DFT results

compound  symmetry  case  theory  remark  total hafnium spin population [electrons]  total iridium spin population [electrons]  total oxygen spin population [electrons]
monoclinic HfO$_{2}$  #14  interstitial iridium atom, q = 0, S = 1/2, approximately C1 symmetry  PBEsol on HSE06 geometries  this charge is never the stable one  0.11  0.50  0.39